Simulation summary

| Compound | Symmetry | System | Theory | Result |
|---|---|---|---|---|
| TiHfSe$_2$Te$_2$ | - | 2D sheet, lattice parameters set to HfZrSe$_2$Te$_2$ values | DFT (PBE) | nearest-neighbor distance averaged over all atoms 2.691 Å; thickness between the outermost atoms 3.254 Å; mean bond length between the Ti site and its 6 nearest neighbours 2.722 Å |
| AlGa$_3$N$_4$ | Pm | +4.5% shear deformation between [010] and [001] | DFT (PBEsol) | nearest-neighbor distance averaged over all atoms 1.915 Å; d$_{min}$(N–first shell) 1.895 Å; d$_{max}$ from N to its first coordination shell 1.961 Å |
| Ti$_2$BiKO$_6$ | P4/mmm | lattice parameters set to KBiZr$_2$O$_6$ values | DFT (PBEsol) | nearest-neighbor distance averaged over all atoms 2.210 Å; mean bond length between the Ti site and its 6 nearest neighbours 2.060 Å |
| TaSTe | F$\bar{4}$3m | lattice parameters set to ReSTe values | DFT (PBE) | nearest-neighbor distance averaged over all atoms 2.558 Å; mean bond length between the Ta site and its 3 nearest neighbours 2.420 Å |
| Bi$_2$S$_3$ | - | 2D sheet, lattice parameters set to Bi$_2$Se$_3$ values | r2SCAN meta-GGA | nearest-neighbor distance averaged over all atoms 2.637 Å; thickness between the outermost atoms 5.487 Å; mean distance between the S site and its first-shell neighbors 2.717 Å |
| SnTiZr$_2$S$_8$ | C2/m | +2.4% biaxial strain parallel to (100), zero out-of-plane strain | DFT (PBE) | nearest-neighbor distance averaged over all atoms 2.528 Å; d$_{min}$(Ti–first shell) 2.475 Å; d$_{max}$ from Ti to its first coordination shell 2.479 Å |
| NbTi$_2$N$_3$ | Pmmm | +2.25% shear deformation between [001] and [010] | r2SCAN meta-GGA | nearest-neighbor distance averaged over all atoms 2.137 Å; d$_{min}$(N–first shell) 2.098 Å; d$_{max}$ from N to its first coordination shell 2.178 Å |
| CdO | - | 2D sheet | DFT (PBEsol) | nearest-neighbor distance averaged over all atoms 2.200 Å; thickness between the outermost atoms 0.000 Å; a-axis length 3.111 Å; mean bond length between the Cd site and its 4 nearest neighbours 2.200 Å |
| In$_2$MgGeO$_6$ | R3 | lattice parameters set to CdIn$_2$GeO$_6$ values | DFT (PBEsol) | nearest-neighbor distance averaged over all atoms 2.018 Å; mean bond length between the Mg site and its 3 nearest neighbours 2.082 Å |
| W3MoSe4Te4 | Pm | +2.4% shear strain between [001] and [010] | r²SCAN+rVV10 | nearest-neighbor distance averaged over all atoms 2.610 Å; d$_{min}$(Te–first shell) 2.689 Å; d$_{max}$ from Te to its first coordination shell 2.819 Å |
| PtPbS$_4$ | P$\bar{3}$m1 | lattice parameters set to SnPtS$_4$ values | PBE+D3(BJ) | nearest-neighbor distance averaged over all atoms 2.526 Å; mean bond length between the Pb site and its 6 nearest neighbours 2.647 Å |
| Zr3SiO8 | Immm | on the lattice of Sn3SiO8 | r2SCAN meta-GGA | nearest-neighbor distance averaged over all atoms 1.886 Å; mean bond length between the Zr site and its 6 nearest neighbours 2.069 Å |
| Nb$_3$Hf$_2$N$_5$ | R$\bar{3}$m | lattice parameters set to Hf$_2$Zr$_3$N$_5$ values | DFT (PBEsol) | nearest-neighbor distance averaged over all atoms 2.255 Å; mean bond length between the Nb site and its 6 nearest neighbours 2.275 Å |
| LaB$_2$C$_2$ | P4/mbm | +2% biaxial strain parallel to (001), zero out-of-plane strain | DFT (PBE) | nearest-neighbor distance averaged over all atoms 1.829 Å; d$_{min}$(La–first shell) 2.872 Å; d$_{max}$ from La to its first coordination shell 2.918 Å |
| AlTi$_4$N$_3$ | P6$_3$/mmc | +1.6% biaxial strain parallel to (0001), zero out-of-plane strain | DFT (PBEsol) | nearest-neighbor distance averaged over all atoms 2.185 Å; d$_{min}$(Ti–first shell) 2.067 Å; d$_{max}$ from Ti to its first coordination shell 2.137 Å |
| PdCoOSe | R3m | on the lattice of PdCoOTe | DFT (PBEsol) | nearest-neighbor distance averaged over all atoms 2.136 Å; mean bond length between the Se site and its 4 nearest neighbours 2.557 Å |